DFT results

Calculations on Ti7InN2 (Fm-3m) with r²SCAN yield a bulk modulus of 168 GPa. With MACE-MPA-0 (machine-learned potential), we obtain for Pd1 Ru1 Si3 V1 (Pmm2) an energy of formation of -0.29 eV per atom. Calculations on As4 Ca1 Mg5 (P-3m1) with LDA (remark: doubtful: it includes the strain energy of another functional's geometry) yield an energy of formation of -0.80 eV per atom. Calculations on Pb4CdS2Se3 (R3m) with r²SCAN yield a volume of 26.9 Å³ per atom. Calculations on Co1 Cu5 Pd3 (Imm2) (under 5 GPa pressure) with r²SCAN yield a density of states within about 0.2 eV of the Fermi level of 0.437 states/eV per atom, a spin polarisation near the Fermi level of -31.30 % and a largest spin moment on one atom of 2.131 μB. With HSE06, we obtain for Al1 Sr3 (P4/mmm) (remark: doubtful) a Poisson's ratio (Hill average) of 0.220. With MS-B86bl, we obtain for La2 Mn1 Ni3 Si4 (P-4m2) (fixed La₂Ni₃MnGe₄ cell) a density of states within about 0.2 eV of the Fermi level of 0.570 states/eV per atom and a largest spin moment on one atom of 3.598 μB. Calculations on In3 Se4 (R-3m) with r²SCAN (remark: doubtful: it includes the strain energy of another functional's geometry) yield an energy of formation of -0.64 eV per atom. Calculations on Au1 Ga2 In1 La1 (Imm2) with PBEsol yield a volume of 21.7 Å³ per atom. With PBEsol, we obtain for wurtzite-stannite copper cadmium germanium sulfide a mean electron mass of 0.10 electron masses. With r2SCAN+D3(BJ), we obtain for Nb2 S4 Te2 V1 (P3m1) a density of states within about 0.2 eV of the Fermi level of 0.745 states/eV per atom, a spin polarisation near the Fermi level of -12.23 % and a largest spin moment on one atom of 1.227 μB. Calculations on Co6 Ge1 Ni1 (P-6m2) (+0.75% equibiaxial strain in (0001)) with LDA yield a computed band gap of 0.00 eV.